Task: estimate the MACE-MPA-0 (machine-learned potential) result for NiAgIn (P3m1).
Answer: formation energy 0.0 eV/atom

Q: What does PBE give for the (11-20) surface of Zr3NbC4 (R-3m) (4.9 Å film)?
A: The mean distance to the nearest neighbour is 2.229 Å, the distance between the film's outermost nuclei is 3.232 Å and the shortest distance between two atoms is 2.151 Å.

Task: estimate the PBEsol result for the (11-20) NaSbTe₂ surface (P3m1) (13.0 Å thick) (remark: doubtful: the cells may differ in a second way, such as a distortion that only some of them made, so their differences needn't come from the stated change).
Answer: surface energy 0.1 J/m2

Task: estimate the PBE result for the (110) surface of potarite (PdHg) (P4/mmm) (12.7 Å thick).
Answer: work function 4.4 eV

Q: What does PBEsol give for the (111) L12 Ni₃Fe surface (Pm-3m) (4.0 Å thick)?
A: The surface energy is 2.4 J/m2.

Q: What does PBEsol give for Al replacing Si (Al_Si) (next to 3 Pb and 1 Si) in PbSi₃ (R3m) (1-in-21 replacement)?
A: The density of states within about 0.4 eV of the Fermi level is 0.182 states/eV per atom.

Q: What does PBEsol give for a neutral Se vacancy (V_Se) in Ge₄S₂SeTe (Pm) (relative to the pure elements, supercell of 32 atoms) (remark: doubtful: it includes the strain energy of another functional's geometry)?
A: The formation energy is 2.2 eV.

Q: What does vdW-DF-cx give for the (11-20) surface of copper indium oxide (CuInO₂) (R3m) (7.0 Å thick) (remark: doubtful: the gap is so narrow that the bands may be crossed or inverted)?
A: The computed band gap is 0.1 eV.